O3-NaScO2 (space group R-3m)
functional: TPSS
median energy of the optical transitions: 8.140 eV

cubic TiNbMn4 (space group F-43m)
functional: r2SCAN meta-GGA
remark: doubtful
net magnetic moment: 0.90 μB/atom

rhombohedral S7O6F30 (space group R-3)
functional: rVV10
formation energy: -1.46 eV/atom

tetragonal Mn7Co (space group I4/mmm)
functional: DFT (PBEsol)
volume: 10.5 Å³/atom

tetragonal Sr4Zr3O10 (space group I4/mmm)
functional: mBJ
onset of strong absorption (10 per μm): 5.186 eV
reflectance at 589 nm: 10.40 %
refractive index at 589 nm: 1.952
extinction coefficient at 589 nm: 0.000
refractive index at 193 nm: 2.507
extinction coefficient at 193 nm: 0.800

Cd6SSeTe4 (space group P-3m1)
functional: HSE06 hybrid DFT
calculated band gap: 0.00 eV

AlGaSe2 (space group Cm)
functional: vdW-DF2
remark: doubtful: it includes the strain energy of another functional's geometry
formation energy: -0.74 eV/atom

tetragonal CaCrS2 (space group P4/nmm)
functional: PET-OMat-S (machine-learned potential)
formation energy: -1.11 eV/atom